DFT results

PET-OMat-S (machine-learned potential) run on intermetallic TaW2Co in Fm-3m, No. 225 (remark: not the ground state) finished: V/N = 15 Å³ per atom
HSE06 run on In2CN2O2 in P63/mmc finished: formation energy = -0.7 eV per atom
GGA-PBEsol run on Ag2PdSe2 (silver palladium selenide) in Immm, No. 71 finished: density of states within about 0.2 eV of the Fermi energy = 0.493 states/eV per atom
MN15-L run on CaCuFeGe2 (calcium copper iron germanide) in I-4m2, No. 119, -2.4% biaxial strain in the (001) plane (remark: not the ground state) finished: density of states within about 0.2 eV of the Fermi energy = 0.451 states/eV per atom, spin polarization P close to the Fermi level = -29.34 %, highest spin moment of any atom = 3.074 μB